With r2SCAN+rVV10, harmonic, we obtain for triclinic Al2O2(CO3) (P-1) a min ω_opt(Γ) (r2SCAN, < 0 if imaginary) of 159 1/cm, a r2SCAN frequency of the highest-lying Γ phonon before the LO-TO correction of 1585 1/cm, an ω_min at cell-doubling q-points (r2SCAN, negative if imaginary) of 57 1/cm, a wavenumber of the largest imaginary mode at the r²SCAN level (written as negative, 0 if absent) of 0 1/cm, a r²SCAN maximum phonon frequency ω_max of 1684 1/cm and a phonon DOS centroid (r2SCAN) of 587 1/cm. With r2SCAN, harmonic, we obtain for Mg2NbN3 (C2/c) a min ω_opt(Γ) (r2SCAN, < 0 if imaginary) of 132 1/cm, a r2SCAN frequency of the highest-lying Γ phonon before the LO-TO correction of 795 1/cm, an ω_min at cell-doubling q-points (r2SCAN, negative if imaginary) of 92 1/cm, a wavenumber of the largest imaginary mode at the r²SCAN level (written as negative, 0 if absent) of 0 1/cm, a r²SCAN maximum phonon frequency ω_max of 845 1/cm and a phonon DOS centroid (r2SCAN) of 411 1/cm.